Computed values

Compound  Space group  System  Theory  Remark  Result
Ti5CuSb2  C2/c  Li substituting for Cu, 1 in 4  r2SCAN  -  density of states within about 0.4 eV of the Fermi level 1.065 states/eV per atom
monoclinic Cd3Mg3S2Se4  Cm  Sb incorporated on the Se sublattice (site 2 of 4), 1 in 12  HSE06  doubtful  calculated widest gap near the Fermi level 0.731 eV
monoclinic Al2PdPt2Zr3Mg  Cm  neutral Mg-on-Pt antisite, 27-atom cell, from the pure elements  HSE06  doubtful: it includes the strain energy of another functional's geometry  defect formation energy 3.24 eV
intermetallic MoIrAl  -  (001) film, about 11 Å thick ({10-10} on the underlying hexagonal axes), with Ru for the outermost Al  HSE06  -  net moment 0.37 μB/atom
HfNbSnS6  P312  sheet, 1 layer  MS0  -  work function 5.75 eV
trigonal In2SrGe2O8  P-3  -  r2SCAN  doubtful  hole mass (harmonic mean over directions) 6.509 m_e
MoGeSi  P4/mmm  W substituting for Mo (next to 8 Ge and 2 Si), 1 in 8  PBEsol+DMFT  -  largest lasting moment of a d shell in the paramagnet 0.050 μB; largest instantaneous moment of a d shell 1.700 μB
cubic intermetallic Mg3Ga (111)  Pm-3m  7.5 Å film  HSE06  -  density of states within about 0.2 eV of the Fermi level 0.300 states/eV per atom
orthorhombic zirconium copper germanide ZrCuGe (001)  Pnma  11.0 Å film  r2SCAN  -  surface energy 2.15 J/m2
monoclinic V4Li2Na2Se5S3  Cm  -  HSE06  -  mean distance from S to its 3 nearest neighbours 2.384 Å; mean distance from Se to its 3 nearest neighbours 2.475 Å
PdF5  C2/c  neutral H interstitial, 36-atom cell  HSE06+D3(BJ)  -  density of states within about 0.4 eV of the Fermi level 0.378 states/eV per atom
tetragonal CsO4Br (001)  I41/amd  18.5 Å film  BLYP  -  electron affinity 3.40 eV
tetragonal manganese silicide MnSi2 (001)  I4/mmm  7.3 Å film  HISS  -  net moment 0.92 μB/atom
wurtzite ZnSe  -  Fe incorporated on the Zn sublattice, 25% Fe  PBEsol  doubtful: the moment doesn't fit the electron count, so bands are partly filled on this k-mesh  net spin moment of the cell 3.674 μB; largest spin moment on one atom 3.134 μB
ZrNi2In5  I4/mmm  (100) surface, 4.3 Å film  PBEsol  -  density of states within about 0.2 eV of the Fermi level 0.885 states/eV per atom
orthorhombic tin germanide SnGe2 (001)  Imma  12.0 Å film, hydrogen-capped  r2SCAN+rVV10  -  ionization energy 4.34 eV
delafossite AlCuO2  R-3m  Ga incorporated on the Al sublattice, 1 in 7  PBEsol  -  substitution energy 3.04 eV
hexagonal AuMn4C2As  P-6m2  -  PBEsol  -  lowest optical phonon at the zone centre (negative if imaginary) 73.63 cm⁻¹
orthorhombic intermetallic LaPdSn (001)  Pnma  7.9 Å film  r2SCAN  -  mean distance to the nearest neighbour 2.775 Å; distance between the film's outermost nuclei 6.635 Å; shortest distance between two atoms 2.652 Å
rhombohedral potassium bismuth telluride KBiTe2 (10-10)  R-3m  3.9 Å film  HISS  doubtful: it includes the strain energy of another functional's geometry  surface energy 0.35 J/m2
monoclinic tantalum niobium tin telluride TaNbSnTe6  Cm  -  r2SCAN+rVV10  -  density of states within about 0.4 eV of the Fermi level 0.485 states/eV per atom; shear modulus (Hill average) 18.62 GPa; Young's modulus (Hill average) 46.64 GPa; energy of mixing from Ta2SnTe6 and Nb2SnTe6 in the C2/m structure -0.572 meV/atom; Poisson's ratio (Hill average) 0.253
orthorhombic molybdenum nickel boride MoNiB2 (001)  Pnma  8.9 Å film  LDA  -  density of states within about 0.2 eV of the Fermi level 0.375 states/eV per atom
Ca2Pd2Ge  C2/c  -  rev-vdW-DF2  -  calculated band gap 0.00 eV
orthorhombic Cr2Se2ClI  Pmm2  sheet, 1 layer  revTPSS  -  net moment 1.00 μB/atom